Calculated properties

the reaction MoCp2Cl2* → Mo(cyclo[CCHCHCHCH])CpCl2* + H* on Mo(110) precovered with 9.1 NH per nm² (surface cell area 1.75 nm²) was studied in RPBE//rev-vdW-DF2 (remark: the layer rearranges into a higher form than its reference, and a lower one may exist; an adsorbed state may be short-lived; the layer has a lower arrangement that the search missed; the barrier may be too low, as DFT didn't follow the whole path; the reactant is unbound in this method, so this means little), where its activation barrier relative to the adsorbed reactant equals 1.63 eV.
Within a mean-field microkinetic model on optB88-vdW//rev-vdW-DF2 (worse than guessing on published processes), thermal ALD of CuAl2 on Al/Cu-terminated θ-CuAl2(101) from Cu(dmap)2, then AlI3, then H2 (doses: 10 Pa for 2 s then 100 Pa for 10 s then 100 Pa for 10 s, with 5 s purges, dmap: 1-dimethylamino-2-propoxide) (remark: this model missed its lab check; the precursor already loosens a ligand as it lands; the model has no sink for the precursor's carbon, so any that stays limits growth; saturation is unsure, as dense layers rebuild the surface; no growth of CuAl2; that may be false, as this functional puts deposition too far uphill; not yet steady) is found to have a net Al atom uptake per ALD cycle at 300 °C of 0.00 atoms/nm² and a net Cu atom uptake per ALD cycle at 300 °C of 0.037 atoms/nm².